First-principles data

DFT (LDA) run on In5AlP6 (P3m1, trigonal) finished: formation energy = -0.3 eV/atom
PET-OMat-S (machine-learned potential) run on CuSn5 (Cmmm) finished: formation energy = 0.1 eV/atom
PET-OMat-S (machine-learned potential) run on Al4BAs5 (R3m) finished: formation energy = -0.3 eV/atom
hybrid DFT (HSE06) run on MgScInGa (Pmmm, orthorhombic) finished: formation energy = -0.4 eV/atom
r2SCAN+SOC run on Ba2CdAs2 (Cmc21) finished: formation energy = -1.2 eV/atom
LAK run on ReAlPb (P4/nmm, tetragonal) (remark: doubtful: it includes the strain energy of another functional's geometry) finished: formation energy = 0.2 eV/atom
hybrid DFT (HSE06) run on NaCaAlH6 (F-43m, cubic) (remark: doubtful: it includes the strain energy of another functional's geometry) finished: formation energy = -0.3 eV/atom
DFT (r2SCAN) run on Cu2ZnSiS2Te2 (Fmm2, orthorhombic) finished: formation energy = -0.4 eV/atom
DFT (PBEsol) run on HgCu3O2 (P2, monoclinic) finished: formation energy = -0.3 eV/atom
SOGGA run on Pb5Si3 (P-43m) finished: formation energy = 0.5 eV/atom
revTPSS run on Cd2BeSeTe2 (Imm2) (remark: doubtful: it includes the strain energy of another functional's geometry) finished: formation energy = -0.4 eV/atom
SCAN run on NiZnSi (P4_2/mmc, tetragonal) finished: formation energy = -0.1 eV/atom
r2SCAN+D3(BJ)-ATM run on MgO2 (Pa-3, cubic) finished: formation energy = -1.9 eV/atom; vs lab value: formation enthalpy -148.9 kcal/mol (298 K)
DFT (r2SCAN) run on BaSrAu2Ga2Sn4 (Amm2, orthorhombic) finished: formation energy = -0.6 eV/atom
hybrid DFT (HSE06) run on GeZr3C3Sn (Pmm2, orthorhombic) (remark: doubtful: it includes the strain energy of another functional's geometry) finished: formation energy = 0.0 eV/atom
hybrid DFT (HSE06) run on Ba2CuSi (R3m, rhombohedral) finished: formation energy = -0.3 eV/atom
r2SCAN+SOC run on Li4SrAs2 (R-3m, rhombohedral) finished: formation energy = -1.0 eV/atom
GAM run on NaBe4As3 (P4/mmm, tetragonal) finished: formation energy = 0.3 eV/atom
optB88-vdW run on HfPd2Cu (I4/mmm, tetragonal) finished: formation energy = -0.6 eV/atom
hybrid DFT (HSE06) run on Cd4MnSe2Te3 (Imm2, orthorhombic) (remark: not the ground state) finished: formation energy = -0.7 eV/atom
DFT (PBEsol) run on Ti3InGa2 (P4/mmm, tetragonal) finished: formation energy = -0.4 eV/atom
SevenNet-l3i5 (machine-learned potential) run on Pd5Zn (Cmmm) finished: formation energy = -0.2 eV/atom
DFT (PBEsol) run on Mg3La3AlGa2Si3 (C2, monoclinic) finished: formation energy = -0.4 eV/atom
SCAN run on half-Heusler HfPtGe finished: formation energy = -1.3 eV/atom